First-principles data

lead zirconate titanate 50/50 (space group P4mm), In_Pb, site fraction 1/6; DFT-r2SCAN; calculated largest spacing between adjacent energy levels near the Fermi level 0.876 eV; calculated energy gap between occupied and unoccupied states 0.876 eV